First-principles data

Calculations on tetragonal MgZnSe2 (#122) with r²SCAN yield a formation energy of -1.15 eV per atom.
Calculations on monoclinic TiZn2Ge (#12) with r²SCAN yield an a-axis lattice constant of 5.402 angstrom, a b of 5.390 angstrom, a c lattice constant of 4.037 angstrom, a mass density of 7.098 g/cm³, an average nearest-neighbor distance of 2.695 angstrom and a mean separation ⟨d⟩ between germanium and its 12 closest neighbors of 2.751 angstrom.
With PBEsol+DMFT, we obtain for trigonal TiPtSe3Te (#156) a largest persistent d-electron local moment in the paramagnet of 0.166 Bohr magnetons, an instantaneous d-shell moment (maximum over sites) of 1.473 Bohr magnetons and a ratio of the quasiparticle effective mass to the band mass of 1.146.
Calculations on NaAgC2 (P4/mmm) with PBE0 yield a computed minimum vertical band gap of 3.499 eV, a VRH shear modulus G of 18.89 GPa, a modulus of elasticity (Hill average) of 48.62 GPa, an elastic stiffness c11 of 40.46 GPa, an elastic stiffness c12 of 11.17 GPa and an elastic stiffness c13 of 3.33 GPa.